Calculated properties

Within EAM (force field), Co<sub>3</sub>Fe [Pmmn, orthorhombic] is found to have a bulk modulus B<sub>0</sub> of 172 GPa.
Within PBEsol+DMFT, NbMn2Te6 [C2/m] (-1.6% biaxial strain in the (010) plane) is found to have a max. long-lived d moment (PM state) of 2.678 Bohr magnetons and a largest instantaneous d-shell moment m<sub>inst</sub> of 3.044 Bohr magnetons.
Within HSE06 hybrid DFT, SrTa<sub>2</sub>Nb<sub>2</sub>O<sub>11</sub> [Cm, monoclinic] is found to have an average Nb-site bond length (4 nearest neighbors) of 1.836 angstrom.
Within MACE-MPA-0 (machine-learned potential), PdS (palladium monosulfide) [P6<sub>3</sub>/mmc, hexagonal] (-1% biaxial strain in the (0001) plane) is found to have a lowest zone-centre optic mode frequency (negative when imaginary) of 65.00 cm-1.